TASK run on rhombohedral FrPbF3 (R3c), Ga_Pb, 1 out of 6 finished: net spin moment of the cell = 1.004 μB, largest spin moment on one atom = 0.551 μB
r2SCAN+rVV10 run on rhombohedral NiCuAl3 (R3m), (11-20) face, 4.2 Å slab finished: computed band gap = 0.00 eV
HSE run on double perovskite Sr2GdRuO6, Sr_Ru⁰, cell size N_atoms = 40 (remark: not the ground state) finished: computed widest gap near the Fermi level = 0.483 eV, computed gap between filled and empty levels = 0.483 eV, net spin moment of the cell = 34 μB, largest spin moment on one atom = 6.874 μB
r²SCAN run on tetragonal YZr2Zn (P4mm), (110) face, 4.6 Å slab finished: density of states within about 0.2 eV of the Fermi level = 1.086 states/eV per atom
GGA-PBEsol run on hexagonal Zr3O (P6_322), Mo_Zr, 1 out of 18 finished: substitution energy = 1.52 eV
SevenNet-l3i5 (machine-learned potential) run on hexagonal La3ZnAl3Si2 (P-62m) finished: lowest optical phonon at the zone centre (negative if imaginary) = 36.41 cm⁻¹
GGA-PBEsol run on L12 titanium trialuminide, Si_Al, 1 out of 48 finished: substitution energy = 0.22 eV
TM run on trigonal Cd2HgSeTe2 (P3m1), V_Cd⁰ (next to 4 Se), cell size N_atoms = 36 (remark: doubtful: the moment doesn't fit the electron count, so bands are partly filled on this k-mesh) finished: net spin moment of the cell = 0.894 μB, largest spin moment on one atom = 0.101 μB
HSE run on tetragonal Zr2NbRh (P4/mmm), (110) face, 4.7 Å slab finished: work function = 3.82 eV
GGA-PBEsol run on Y5TeSe5 (C2/m) finished: formation energy = -1.80 eV per atom
MACE-MPA-0 (machine-learned potential) run on rhombohedral La8SnSb3Te4 (R-3m), V_Te⁰ (site 1 of 2), 32 atoms per supercell, pure elements as reference finished: formation energy = 4.05 eV
GGA-PBEsol run on orthorhombic Pd3Te2 (Ibam) finished: density of states within about 0.2 eV of the Fermi level = 0.622 states/eV per atom
r2SCAN+rVV10 run on tetragonal LaZnNiGe2 (I-4m2) finished: density of states within about 0.4 eV of the Fermi level = 0.307 states/eV per atom
GGA-PBEsol run on Ag4Cu5 (P-1), (001) surface, 17.5 Å film finished: work function = 4.22 eV
PET-OMat-S (machine-learned potential) run on InGaS2 (I4/mcm) finished: formation energy = -0.54 eV per atom
TASK run on BaGaSnSb3 (P21/m), (010) surface, 9.0 Å film finished: electron affinity = 3.72 eV
SevenNet-l3i5 (machine-learned potential) run on NbWMoCo5 (Amm2), neutral Co vacancy (site 1 of 3), 32-atom cell, from the pure elements finished: formation energy = 1.14 eV
HSEsol run on orthorhombic Pb5S2Se3 (Immm), (010) face, 12.1 Å slab (remark: doubtful: it includes the strain energy of another functional's geometry) finished: surface energy = 0.18 J/m²
HSE run on CaMgBi, thin film exposing the (100) face, ~9 Å thick, indexed on the ordered crystal's axes, outermost Ca replaced by Sr (remark: doubtful: this k-mesh is coarse for a metal) finished: work function = 3.46 eV
r2SCAN+rVV10 run on SnGeSTe (Pm) finished: volume = 26.5 Å³ per atom
rev-vdW-DF2 run on orthorhombic IrPdGe2 (Pmn2_1) finished: density of states within about 0.4 eV of the Fermi level = 0.242 states/eV per atom
HISS run on tetragonal Pd2CuAl (I4/mmm) finished: density of states within about 0.4 eV of the Fermi level = 0.190 states/eV per atom
HSE run on CuSnSb2 (I-42d), (110) surface, 4.3 Å film (remark: doubtful) finished: density of states within about 0.2 eV of the Fermi level = 0.564 states/eV per atom
DFT-LDA run on triclinic Rb4In2S5 (P-1), N_S (site 3 of 5), 10% N doping finished: net spin moment of the cell = 1.001 μB, largest spin moment on one atom = 0.543 μB